Calculated properties

1. alpha-alumina, defect pair of an oxygen interstitial and a germanium atom occupying an aluminum lattice site, charge 0, spin 1/2, about C1 symmetry, nucleus: O with 1 O at 1.85 Å and 3 Al at 1.85 to 2.01 Å, part of the defect and with the most spin: r²SCAN on HSE06 geometries (remark: this charge is never the stable one; in a test radical the isotropic part was over 25% off the all-electron value) isotropic hyperfine parameter a for ¹⁷O -86.6 MHz, ¹⁷O dipolar hyperfine coupling T (A∥ = a_iso + 2T) -89.9 MHz
2. low-cristobalite SiO₂ (101) facet terminated by single silanols at 4.9/nm², C atom (in C10H12HfLaO3; bonded to H, 2 C and La; one of 10 alike) of the adsorbed product of the step Hf-O-H* + LaCp3 → Hf-O-La(C5H5)2* + CpH (earlier: HfCl4 binds at O-H and loses Cl as HCl, then H2O replaces the grafted group's Cl with OH, releasing HCl (three times)), at a coverage of 0.61/nm²: PBEsol ΔSCF on r²SCAN+rVV10 geometries (remark: not checked against measurements; the product may have lower forms; less sure, as electrons probably drifted into a level that the hole pulls down) core-level C 1s binding-energy shift (relative to C bonded to H, 2 C and La in gaseous LaCp3) 0.04 eV
3. rutile tin dioxide (P4₂/mnm, no. 136), defect pair of a zinc atom occupying a tin lattice site and a nitrogen atom occupying an oxygen lattice site, charge -2, spin 1/2, about C2v symmetry, nucleus: O with 3 Sn at 2.03 to 2.08 Å, 3.23 Å from the atom with the most spin, mean of 2 alike: r²SCAN on HSE06 geometries oxygen-17 quadrupole coupling constant (QCC) 6.08 MHz, Voronoi spin population of the atom -0.003 electrons
4. gaseous Co(NH2)(iPr-amd)⁺, quintet, cation of: amido(N,N'-diisopropylacetamidinato)cobalt: PBE0-D3(BJ)//ωB97X-D3(BJ) (remark: the singlet is spin-contaminated, so the true gap may differ much; a ground state's spin is unsure) electronic energy of the S = 0 state relative to the S = 2 state 0.49 eV
5. substitutional Mg replacing one Si atom at a depth of 0.3 Å beneath the Si-terminated C49-TiSi₂(021) surface, axes a < c < b: BEEF-vdW on rescaled rev-vdW-DF2 geometries (remark: the same calculation in rev-vdW-DF2 missed its lab check on pure metals; the real surface would probably be partly covered by its own adatoms) substitution energy E_sub (Mg on the Si site, elemental solid reference states) 0.16 eV, seg. energy (ref. like site at depth 5.1 Å, negative favors this site) -1.00 eV
6. bond scission SiH₃Cl* → SiH₂Cl* + H* on Ru/Si-terminated CsCl-structure RuSi(110) bearing 6.2 coadsorbed CO per nm², surface cell area 0.97 nm²: r²SCAN+rVV10//rev-vdW-DF2 (remark: the same calculation in rev-vdW-DF2 missed its lab check on clean surfaces' barriers) reverse activation barrier from the separately adsorbed products 1.07 eV, ETS relative to the gas-phase reactant -0.60 eV, ETS(covered) − ETS(clean), both relative to the gas phase 0.87 eV
7. amorphous indium zinc oxide with an atomic In:Zn ratio of 5:1, In atom (bonded to 5 O; 2.93 Å from the defect) at an O vacancy holding one H (charge +1; as H on metal; the missing O was bonded to 4 In; nearest metals In at 2.0 Å, In at 2.4 Å, In at 2.4 Å, In at 2.9 Å and In at 3.4 Å): HSE06 on r²SCAN geometries (remark: such values missed their lab check, which had only other elements; a learned potential made the glass) ¹¹⁵In C_Q -347 MHz
8. Al vacancy near the Si₃N₄/polar-Al₀.₂₅Ga₀.₇₅N interfaces, d = 1.4 Å from interface 2 into Al₀.₂₅Ga₀.₇₅N, (000-1) N-face of Al₀.₂₅Ga₀.₇₅N abutting Si₃N₄, NN: 4 N: HISS (remark: one site in one model; a metastable level in HSE06; includes a wider rearrangement of the stack; the same calculation in HSE06 missed its lab check) trap energy ET − EV for the +3/+2 transition, with respect to the Al₀.₂₅Ga₀.₇₅N valence band 1.64 eV, trap energy ET − EV for the +2/+1 transition, with respect to the Al₀.₂₅Ga₀.₇₅N valence band 1.38 eV
9. non-crystalline In–Ga–Zn oxide with [In]:[Ga]:[Zn] = 1:3:6, Zn atom (bonded to 4 O; 3.31 Å from the defect) at interstitial H (charge -1; as H on metal; nearest metals Zn at 1.6 Å, Zn at 1.9 Å, Zn at 2.7 Å, Ga at 2.9 Å and Zn at 3.3 Å): HSE06 on r²SCAN geometries (remark: such values missed their lab check; a learned potential made the glass; usually not the lowest form at this charge; includes a lasting rearrangement of the glass) ⁶⁷Zn quadrupole coupling constant (C_Q) 42.1 MHz
10. aqueous HF attack breaking the Si-O bond of Si(C₆H₅)(OH)₂-OSiH₃ (cluster model of a low-k dielectric film or a silane monolayer), 1 M etchant, 3 more waters treated explicitly, associative channel: ωB97M-V/SMD//B3LYP-D4 (remark: this method missed its lab check; the change with temperature is unreliable) activation free energy at 80 °C (largest rise from the reactants or any earlier minimum) 63.5 kJ mol⁻¹, log10 of the pseudo-first-order Eyring rate constant per bond in s⁻¹ at 80 °C and 1 mol/L etchant 3.5
11. amorphous indium gallium oxide with an atomic In:Ga ratio of 1:5, O atom (bonded to 3 Ga; 2.88 Å from the defect) at an O vacancy (charge +2; the missing O was bonded to 3 Ga; nearest metals Ga at 1.4 Å, Ga at 2.2 Å, Ga at 2.4 Å, Ga at 3.4 Å and Ga at 3.5 Å): LAK on r²SCAN geometries (remark: such values missed their lab check; a learned potential made the glass; the structure isn't a minimum in HSE06; includes a lasting rearrangement of the glass) C_Q(¹⁷O) 4.08 MHz
12. forward step Co(CH₃N(CH₂)CH₂CH₂N(CH₃)CH₃)* → Co* + CH₃N(CH₂)CH₂CH₂N(CH₃)CH₃* on the mixed Co/Si-terminated CoSi₂(110) surface: r²SCAN+rVV10//rev-vdW-DF2 (remark: the same calculation in rev-vdW-DF2 missed its lab check; an earlier saddle may be higher) activation energy from the adsorbed reactant 0.65 eV
13. molybdenum mononitride (MoN) (Pnma, no. 62), Ar at a vacancy trap on the N sublattice, Ar coordinated by 6 Mo and 8 N: r2SCAN (remark: rough, from a coarse k-mesh) Ω_rel 12.3 Å3
14. hafnon (hafnium silicate), nitrogen atom occupying an oxygen lattice site, total magnetization (μB): 0 for q = +1, 1 for q = 0: r2SCAN (remark: one charge is never the lowest (negative U); the same atoms are lower as another defect; the spin is unsure; this method missed its lab check) (+/0) charge transition level above the VBM 0.36 eV, (+/0) charge transition level below the CBM 5.63 eV
15. amorphous In-Ga-Zn oxide (In:Ga:Zn = 2:1:3), O atom (bonded to 1 In, 1 Ga and 2 Zn; 2.52 Å from the defect) at interstitial H (charge -1; as a hydroxyl; nearest metals In at 2.3 Å, In at 2.5 Å, Zn at 2.5 Å, Zn at 2.6 Å and Zn at 2.7 Å): LAK on r²SCAN geometries (remark: such values missed their lab check; a learned potential made the glass; metals trap two of the electrons, and in HSE06 such forms are almost never as stable as charge +1) C_Q(¹⁷O) 2.27 MHz
16. a single Al adatom on Al(111) under 3% of biaxial tension: r²SCAN+rVV10 (remark: not checked against measurements) lowest hopping diffusion barrier 0.057 eV
17. reaction Mo(CH2CHCH2)Cp(CO)2* → Mo(CH2CHCH2)(CO)2* + (Cp)* on Mo(321) precovered with 10.8 O per nm², surface cell area 1.67 nm²: harmonic transition-state theory on rev-vdW-DF2 (remark: this method missed its lab check on clean surfaces' barriers; the barrier may be far too high, as the path may not begin at the reactant's lowest pose; the layer rearranges into a higher form than its reference, and a lower one may exist; the path may rise further; any barrier to entering the layer is left out; only an estimate, as no saddle converged; may be too fast, as any rise to the separated fragments isn't counted) decadic logarithm of the reactive sticking coefficient at 300 °C in the absence of blocking by the layer -10.6
18. wurtzite GaN (P63mc), Fe on Ga's site next to a vacancy of Ga, net spin 2 μB at charge 0 and 3 μB at charge -1: r2SCAN (remark: the spin is unsure; may be a broken-symmetry spin state; such barriers missed their lab check, and real ones can be far lower) Marcus-theory energy barrier to electron capture, initial charge 0 0.77 eV, Eb,p (classical, CC diagram, q = -1 before capture) 0.33 eV, Marcus barrier for hole capture in charge state -1 0.27 eV
19. magnesium at a Σ3 (112)[1-10] symmetrical tilt grain boundary in face-centered cubic iridium, substitutional at Ir site, 5.52 solute atoms/nm²: LAK + Landauer transport (remark: the same calculation in r2SCAN missed its lab check on pure metals' clean boundaries; may not be converged) solute-induced increase in specific grain boundary resistance 0.533 fΩ m², specific resistance (resistance × area) 1.14 fΩ m², average electron reflection coefficient 69.1 %, G/A (Landauer) 0.6085 ×10¹⁵ S/m²
20. Si(100)-(2×1) with two H atoms per dimer, one at each end, C atom (in C5H7CuO2; bonded to H and 2 C) of the adsorbed product of the step Si-H* + Cu(acac)2 → Si-Cu(acac)* + Hacac, at a coverage of 0.85/nm²: PBEsol ΔSCF on r²SCAN+rVV10 geometries (remark: its lab check passed, but had no case like this; the product may have lower forms) C 1s core ionization energy (relative to the vacuum level of the surface with no adsorbate, calibrated using one experimental peak) 288.66 eV
21. α-quartz germanium dioxide, defect pair of an yttrium atom occupying a germanium lattice site and a fluorine atom occupying an oxygen lattice site, energetically preferred configuration in each charge state: HSE06 (remark: the supercell may bias an open shell's anisotropy; not checked against measurements) P_min (q = +1, EF at VBM), lowest principal value of the elastic dipole tensor Pij (P > 0 for expansion) -2.7 eV, middle eigenvalue of the elastic dipole tensor, charge state +1, EF at the valence band maximum (positive for lattice expansion) 3.2 eV, largest principal value of the elastic dipole tensor in charge state +1 with the Fermi level at the VBM (positive for lattice expansion) 8.5 eV
22. clean m-HfO₂(001), Hf atom (bonded to 4 N, and to 2 O of the surface) of intact adsorbed Hf(NMe2)4, at a coverage of 0.95/nm²: PBEsol ΔSCF on r²SCAN+rVV10 geometries (remark: its lab check passed, but had no case like this; the surface is metastable, as it has a lower form; partly dissociated, with a bond stretched by over 18%; includes a rearrangement of the slab; its calibration, in a metal, may not carry over; less sure for a transition metal in a compound) Hf 4f7/2 core ionization energy (relative to the vacuum level of the surface with no adsorbate, calibrated using one experimental peak) 20.76 eV
23. otherwise H-covered Ge(110), band of the Ge-H stretch of GeH bonded to three Ge (2 modes per cell) beside the reacting site before the step H2S(g) → SH* + H* (at two bonded surface atoms (bare Ge and bare Ge)), 1.4 nm² cell: rev-vdW-DF2 mean harmonic wavenumber weighted by IR intensity 1937 cm-1
24. Ti2AlN (P63/mmc), La on Ti's site: RPBE on r²SCAN geometries (remark: not checked against measurements) defect formation energy of dissolved La, chemical potentials fixed by bulk La and bulk Ti 3.36 eV